Calculated properties

1. GdCoSi₃ (I4mm, No. 107), Bi_Si (5-fold site), 1/15 substitution: r²SCAN substitution energy 2.1 eV
2. Sr₃TiAl₂O₉ (P-3m1, No. 164): r2SCAN+D3(BJ)-ATM density of states within about 0.4 eV of the Fermi energy 0.552 states/eV per atom
3. Sc₃InN₄ (Cmmm, No. 65), Ti_Sc (site 3 of 3), 1/12 substitution: PET-MAD-S 1.6 (machine-learned potential) substitution energy 0.7 eV
4. ZrTiPd (I4mm, No. 107): MACE-MPA-0 (machine-learned potential) elastic stiffness c44 49.66 GPa, Poisson's ratio (Hill) 0.362, aggregate compressional wave velocity V_P 4.801 km s⁻¹, transverse wave speed c_T in a polycrystalline solid 2.230 km s⁻¹, Debye temperature from elastic constants 283.8 K
5. In₂Al₅As₇ (Cm, No. 8), As_In× (site 2 of 2), 42-atom host supercell, chemical potentials taken from the elemental phases: LDA (remark: doubtful: it includes the strain energy of another functional's geometry) E_form 1.6 eV
6. NbVO₅ (Pnma, No. 62), Ir_Nb, 1/4 substitution: optB88-vdW (remark: doubtful: it includes the strain energy of another functional's geometry) substitution energy 8.0 eV
7. Cu3Au-type MnNi₃(311), t_film = 6.3 Å: HISS (remark: doubtful: it includes the strain energy of another functional's geometry) surface energy 1.7 J m⁻²
8. Mg₅Ta₃N₈ (R-3m, No. 166), V_N× (next to 3 Mg and 3 Ta), supercell size: 32 atoms: r²SCAN density of states within about 0.4 eV of the Fermi energy 0.182 states/eV per atom
9. Tl₂TiO₃(100) (Pnma, No. 62), t_film = 18.9 Å: r²SCAN electron affinity 2.6 eV
10. Mn₂PAs (Pmn2₁, No. 31), P_Mn× (site 2 of 2), supercell size: 32 atoms: LDA density of states within about 0.4 eV of the Fermi energy 0.616 states/eV per atom, spin polarization P close to the Fermi level -34.08 %, net spin magnetization integrated over the cell 18.16 μB, maximum site-projected spin moment 2.201 μB
11. Ge₂SbTe₄ (C2/m, No. 12): LDA calculated band-gap energy 0.0 eV
12. Rb2WF4Cl2 (C2/m), (010) surface, 12.3 Å film: r2SCAN+SOC electron affinity 2.7 eV